Relaxed structures from a DFT study of C on Si's site next to C on Si's site in SiC (F-43m); 3C polytype

They can include metastable forms, forms that only their symmetry keeps from distorting, and reference structures, such as a clean host or a free molecule. Many lattices were held, and may come from another functional. Learned potentials proposed many of the starting structures, and made any amorphous part.

A supercell with the defect (47 C and 43 Si atoms, charge +2), relaxed in r2SCAN:
90
Lattice="6.535 6.535 -4.3567 -6.535 4.3567 -6.535 -6.535 4.3567 6.535" pbc="T T T"
C -1.098 9.851 -9.831
Si -0.012 8.729 -8.73
Si -2.201 10.915 -8.726
C -1.086 7.627 -7.624
C -3.277 9.797 -7.631
C 1.073 9.806 -7.631
Si -2.189 8.704 -6.552
Si -0.018 10.901 -6.552
Si -4.347 6.504 -6.532
Si -0.011 6.528 -6.52
Si 2.148 8.727 -6.527
Si -4.357 10.876 -6.54
C -3.273 7.62 -5.452
C -5.449 9.772 -5.479
C -1.103 9.801 -5.458
C -5.434 5.437 -5.445
C -1.084 5.416 -5.411
C 1.076 7.639 -5.429
C -3.266 11.978 -5.434
C -5.451 14.163 -5.439
Si -4.344 4.331 -4.351
Si -6.541 6.531 -4.358
Si -2.189 6.506 -4.359
Si 2.186 6.551 -4.37
Si -4.376 8.695 -4.368
Si -0.057 8.697 -4.372
Si -2.202 10.847 -4.372
Si -6.544 10.889 -4.383
Si 0.007 4.322 -4.313
Si -4.351 13.058 -4.342
C -3.252 5.412 -3.264
C 1.098 5.444 -3.275
C -7.653 5.461 -3.273
C -5.447 7.612 -3.268
C -1.103 7.61 -3.27
C 3.242 7.668 -3.283
C -7.624 9.796 -3.273
C -3.289 9.799 -3.272
C -5.462 11.977 -3.282
C -1 3.135 -3.134
C 0.894 9.924 -3.148
C -0.266 10.625 -2.445
Si 2.189 4.358 -2.207
Si -8.736 6.548 -2.171
Si -4.349 6.526 -2.188
Si -0.005 6.52 -2.179
Si -6.536 8.695 -2.167
Si -2.201 8.698 -2.222
Si 2.119 8.751 -2.159
Si -8.693 10.893 -2.177
Si -4.387 10.891 -2.18
Si -2.188 4.319 -2.143
C -0.965 9.93 -1.274
C -0.997 1.215 -1.216
C 1.095 3.196 -1.159
C -5.452 5.449 -1.103
C -1.109 5.434 -1.083
C -7.623 7.585 -1.059
C -3.263 7.637 -1.088
C 1.092 7.61 -1.095
C -9.759 9.801 -1.055
C -5.458 9.802 -1.081
C -3.304 11.983 -1.087
C -3.328 3.281 -1.047
Si 0.03 8.737 -0.054
Si -2.14 10.949 -0.075
Si 0.009 0.043 -0.031
Si -2.184 2.206 -0.025
Si -0.039 4.328 -0.022
Si -4.431 4.391 0.037
Si -6.509 6.486 0.022
Si -2.2 6.541 0.012
Si -8.686 8.684 0.027
Si -4.352 8.733 -0.006
C -1.086 7.654 1.046
C -1.105 3.265 1.088
C -3.33 5.458 1.144
C -9.752 7.578 1.116
C -5.452 7.631 1.095
C -3.22 9.838 1.051
C -7.501 5.26 1.218
Si -2.2 4.367 2.189
Si -8.675 6.457 2.234
Si -4.384 6.621 2.228
Si -2.152 8.745 2.151
C -3.33 3.323 3.278
C -3.224 7.658 3.266
C -5.464 5.87 3.694
C -6.669 6.48 4.305
Si -4.385 4.405 4.441

A supercell with the defect (47 C and 43 Si atoms, charge +2), relaxed in HSE06:
90
Lattice="6.535 6.535 -4.3567 -6.535 4.3567 -6.535 -6.535 4.3567 6.535" pbc="T T T"
C -1.094 9.858 -9.833
Si -0.01 8.73 -8.733
Si -2.204 10.914 -8.726
C -1.08 7.627 -7.623
C -3.28 9.791 -7.633
C 1.073 9.807 -7.632
Si -2.188 8.703 -6.554
Si -0.019 10.901 -6.552
Si -4.339 6.492 -6.537
Si -0.009 6.526 -6.518
Si 2.146 8.727 -6.526
Si -4.356 10.874 -6.543
C -3.277 7.618 -5.459
C -5.449 9.759 -5.492
C -1.105 9.8 -5.46
C -5.432 5.436 -5.448
C -1.081 5.414 -5.406
C 1.076 7.638 -5.427
C -3.268 11.977 -5.436
C -5.452 14.17 -5.442
Si -4.344 4.33 -4.353
Si -6.54 6.527 -4.36
Si -2.191 6.506 -4.361
Si 2.187 6.551 -4.37
Si -4.375 8.692 -4.372
Si -0.061 8.696 -4.373
Si -2.204 10.845 -4.374
Si -6.54 10.884 -4.391
Si 0.004 4.321 -4.306
Si -4.352 13.06 -4.344
C -3.256 5.413 -3.265
C 1.099 5.442 -3.274
C -7.656 5.462 -3.274
C -5.447 7.61 -3.27
C -1.106 7.608 -3.272
C 3.238 7.669 -3.28
C -7.619 9.794 -3.275
C -3.293 9.796 -3.276
C -5.462 11.975 -3.287
C -1.012 3.134 -3.126
C 0.884 9.926 -3.145
C -0.28 10.613 -2.456
Si 2.197 4.354 -2.218
Si -4.351 6.525 -2.188
Si -0.006 6.52 -2.181
Si -8.739 6.551 -2.171
Si -6.534 8.692 -2.167
Si -2.203 8.697 -2.225
Si 2.115 8.755 -2.158
Si -8.681 10.894 -2.176
Si -4.389 10.889 -2.182
Si -2.197 4.319 -2.144
C -0.965 9.933 -1.281
C -1.009 1.222 -1.217
C 1.094 3.119 -1.236
C -5.453 5.449 -1.103
C -1.107 5.427 -1.086
C -7.62 7.581 -1.056
C -3.262 7.635 -1.087
C 1.092 7.61 -1.097
C -5.457 9.799 -1.081
C -3.309 11.982 -1.088
C -3.335 3.283 -1.043
C -9.737 9.796 -1.047
Si 0.032 8.74 -0.059
Si -2.142 10.95 -0.078
Si 0.006 0.049 -0.034
Si -2.192 2.204 -0.024
Si -0.036 4.316 -0.034
Si -4.437 4.393 0.042
Si -6.508 6.482 0.027
Si -2.2 6.54 0.015
Si -8.676 8.682 0.032
Si -4.351 8.731 -0.003
C -1.081 7.655 1.041
C -1.101 3.261 1.081
C -9.749 7.576 1.116
C -5.453 7.629 1.102
C -3.218 9.838 1.051
C -7.5 5.253 1.221
C -3.337 5.461 1.153
Si -2.141 8.749 2.149
Si -2.198 4.369 2.187
Si -8.676 6.454 2.236
Si -4.374 6.643 2.248
C -3.335 3.333 3.279
C -3.201 7.668 3.261
C -5.446 5.962 3.787
C -6.698 6.503 4.329
Si -4.374 4.425 4.462

A supercell with the defect (47 C and 43 Si atoms, charge +2), relaxed in PBEsol:
90
Lattice="6.535 6.535 -4.3567 -6.535 4.3567 -6.535 -6.535 4.3567 6.535" pbc="T T T"
C -1.099 9.853 -9.831
Si -0.013 8.73 -8.732
Si -2.209 10.911 -8.726
C -1.085 7.628 -7.623
C -3.287 9.788 -7.633
C 1.073 9.806 -7.632
Si -2.192 8.704 -6.553
Si -0.018 10.902 -6.553
Si -4.362 6.502 -6.545
Si -0.011 6.528 -6.517
Si 2.149 8.728 -6.527
Si -4.357 10.876 -6.541
C -3.282 7.619 -5.46
C -5.449 9.766 -5.485
C -1.104 9.803 -5.457
C -5.434 5.434 -5.443
C -1.084 5.417 -5.409
C 1.077 7.64 -5.428
C -3.267 11.978 -5.435
C -5.452 14.163 -5.437
Si -4.342 4.33 -4.352
Si -6.541 6.527 -4.357
Si -2.194 6.509 -4.362
Si 2.188 6.55 -4.371
Si -4.375 8.695 -4.368
Si -0.055 8.7 -4.37
Si -6.543 10.887 -4.387
Si -2.199 10.854 -4.369
Si 0.002 4.321 -4.308
Si -4.35 13.061 -4.34
C -3.251 5.412 -3.263
C 1.097 5.446 -3.278
C -7.658 5.459 -3.273
C -5.446 7.611 -3.267
C -1.105 7.613 -3.27
C 3.241 7.669 -3.283
C -7.621 9.794 -3.273
C -3.288 9.801 -3.27
C -5.463 11.976 -3.284
C -0.991 3.134 -3.12
C 0.891 9.93 -3.142
C -0.261 10.628 -2.442
C -0.112 2.163 -2.19
Si 2.173 4.345 -2.21
Si -8.739 6.55 -2.173
Si -4.346 6.526 -2.188
Si -0.006 6.521 -2.181
Si -6.535 8.694 -2.165
Si -2.198 8.703 -2.216
Si 2.117 8.753 -2.164
Si -8.692 10.892 -2.177
Si -4.387 10.893 -2.179
Si -2.187 4.317 -2.145
C -0.956 9.94 -1.275
C -0.988 1.228 -1.217
C 1.043 3.135 -1.22
C -5.452 5.449 -1.105
C -1.107 5.433 -1.084
C -7.623 7.583 -1.058
C -3.261 7.637 -1.086
C 1.093 7.61 -1.097
C -9.755 9.801 -1.054
C -5.458 9.803 -1.08
C -3.303 11.985 -1.085
C -3.329 3.281 -1.045
Si 0.029 8.74 -0.056
Si -2.13 10.954 -0.073
Si 0.004 0.047 -0.032
Si -2.183 2.201 -0.027
Si -0.037 4.323 -0.027
Si -4.433 4.387 0.039
Si -6.512 6.484 0.025
Si -2.2 6.539 0.014
Si -8.685 8.684 0.028
Si -4.35 8.734 -0.003
C -1.084 7.653 1.043
C -3.215 9.841 1.05
C -1.101 3.263 1.087
C -3.33 5.457 1.144
C -9.746 7.576 1.12
C -5.453 7.632 1.096
C -7.492 5.259 1.226
Si -2.149 8.745 2.15
Si -2.198 4.366 2.187
Si -8.664 6.459 2.24
Si -4.386 6.617 2.231
C -3.33 3.324 3.276
C -3.219 7.658 3.265
C -5.454 5.88 3.705
Si -4.387 4.408 4.438

A supercell with the defect (47 C and 43 Si atoms, charge +2), relaxed in RPBE:
90
Lattice="6.535 6.535 -4.3567 -6.535 4.3567 -6.535 -6.535 4.3567 6.535" pbc="T T T"
C -1.1 9.851 -9.83
Si -0.013 8.73 -8.732
Si -2.208 10.911 -8.726
C -1.086 7.628 -7.623
C -3.286 9.79 -7.633
C 1.073 9.806 -7.632
Si -2.192 8.704 -6.552
Si -0.018 10.902 -6.553
Si -4.362 6.505 -6.542
Si -0.011 6.529 -6.518
Si 2.15 8.727 -6.527
Si -4.357 10.876 -6.54
C -3.281 7.62 -5.458
C -5.45 9.769 -5.481
C -1.103 9.803 -5.457
C -5.435 5.435 -5.442
C -1.085 5.418 -5.411
C 1.077 7.64 -5.428
C -3.267 11.979 -5.435
C -5.452 14.162 -5.437
Si -4.342 4.331 -4.352
Si -6.541 6.528 -4.357
Si -2.193 6.509 -4.362
Si 2.188 6.55 -4.371
Si -4.376 8.696 -4.367
Si -0.054 8.7 -4.37
Si -6.544 10.888 -4.385
Si -2.199 10.854 -4.369
Si 0.003 4.323 -4.31
Si -4.351 13.06 -4.34
C -3.251 5.412 -3.263
C 1.097 5.446 -3.277
C -7.657 5.459 -3.273
C -5.447 7.612 -3.266
C -1.104 7.612 -3.269
C 3.242 7.668 -3.283
C -7.623 9.795 -3.273
C -3.288 9.802 -3.27
C -5.463 11.977 -3.282
C -0.991 3.137 -3.126
C 0.897 9.928 -3.144
C -0.259 10.63 -2.44
Si 2.173 4.347 -2.206
Si -8.738 6.549 -2.174
Si -4.346 6.526 -2.188
Si -0.006 6.521 -2.18
Si -6.536 8.695 -2.165
Si -2.198 8.703 -2.216
Si 2.119 8.751 -2.164
Si -8.694 10.892 -2.177
Si -4.387 10.893 -2.179
Si -2.185 4.318 -2.146
C -0.958 9.937 -1.27
C -0.988 1.223 -1.214
C 1.048 3.156 -1.199
C -5.452 5.449 -1.105
C -1.108 5.435 -1.083
C -7.624 7.585 -1.059
C -3.262 7.638 -1.086
C 1.092 7.61 -1.096
C -9.76 9.802 -1.057
C -5.458 9.803 -1.08
C -3.302 11.985 -1.085
C -3.327 3.28 -1.046
Si 0.028 8.738 -0.055
Si -2.131 10.953 -0.071
Si 0.005 0.045 -0.03
Si -2.181 2.202 -0.026
Si -0.038 4.325 -0.024
Si -4.431 4.387 0.037
Si -6.512 6.486 0.023
Si -2.2 6.539 0.013
Si -8.687 8.684 0.027
Si -4.351 8.734 -0.004
C -1.085 7.653 1.045
C -1.103 3.264 1.089
C -3.328 5.456 1.142
C -9.748 7.577 1.119
C -5.454 7.632 1.094
C -3.217 9.84 1.05
C -7.494 5.264 1.223
Si -2.198 4.366 2.188
Si -8.666 6.461 2.238
Si -4.386 6.613 2.225
Si -2.152 8.744 2.15
C -3.329 3.322 3.276
C -3.224 7.656 3.266
C -5.456 5.859 3.684
C -6.639 6.513 4.339
Si -4.386 4.402 4.435
